Simulation summary

MS-PBEl gives the (100) surface plane of SnLaMg2Ge (No. 107) (13.2 Å thick film) (remark: doubtful: it includes the strain energy of another functional's geometry) a surface energy of 1.03 J/m².
mBEEF predicts that Ge incorporated on the As sublattice (next to 4 Al) in Al2GaAs3 (No. 186) (1/24 substitution) (remark: doubtful: the moment doesn't fit the electron count, so bands are partly filled on this k-mesh) has a net spin moment of the cell of 0.556 μB and a largest spin moment on one atom of 0.135 μB.
r2SCAN meta-GGA gives P incorporated on the S sublattice (next to 2 La and 4 Y) in Y5La3S8 (No. 166) (1/16 substitution) a density of states within about 0.4 eV of the Fermi level of 0.465 states/eV per atom.
PET-OMAD-S (machine-learned potential) gives AuAgLa2Si2 (No. 12) a shear modulus (Hill average) of 37.61 GPa, a Young's modulus (Hill average) of 98.22 GPa, a highest zone-centre vibration of the computed cell of 285.7 cm⁻¹, a Poisson's ratio (Hill average) of 0.306, a longitudinal speed of sound in a polycrystal of 4.127 km/s and a transverse speed of sound in a polycrystal of 2.184 km/s.
SOGGA gives Ag incorporated on the Ca sublattice in MgCa2BaSi2O8 (No. 147) (1/6 substitution) a substitution energy of 7.55 eV.
DFT (PBEsol) predicts that La incorporated on the Mg sublattice (site 2 of 2) in Zn4Mg3O7 (No. 44) (1/6 substitution) has a substitution energy of -0.04 eV.
HSE06 hybrid DFT gives the (11-20) surface plane of Zn4RhIrSi2 (No. 187) (4.0 Å thick film) a density of states within about 0.2 eV of the Fermi level of 0.465 states/eV per atom.
DFT (PBEsol) gives Sc3LaN2O3 (No. 8) a mean electron effective mass of 1.11 electron masses.
HSE06 hybrid DFT gives Sn3HgSbAs (No. 11) (remark: doubtful: it includes the strain energy of another functional's geometry) a formation energy of 0.07 eV per atom.
r2SCAN meta-GGA predicts that the (001) surface plane of SnPt4 (No. 74) (7.3 Å thick film) has a surface energy of 1.75 J/m².
r2SCAN+rVV10 predicts that Bi2PbS4 (No. 166) has a formation energy of -0.56 eV per atom.
r2SCAN meta-GGA gives Na substituting for Ca in a sheet of CaTlBr3 (1 in 6) (remark: doubtful) an ionization potential of 6.39 eV.